Computed values

* aminated monoclinic HfO2(001), with 3.8 bridging NH2 and 3.8 bridging OH per nm², surface Hf atom (bonded to 5 O and N, and to Cl of the adsorbate; 1.2 Å below the adsorbate-free surface's top heavy atom) beside intact adsorbed MoO2Cl2, coverage 0.95 per nm²: r²SCAN+rVV10 (remark: the surface is metastable, as it has a lower form) shortest Hf–O bond length 2.06 Å, maximum bond distance r_max(Hf–O) 2.24 Å, d_Hf-N 2.21 Å, interatomic distance of the Hf-Cl bond (substrate to adsorbate) 2.72 Å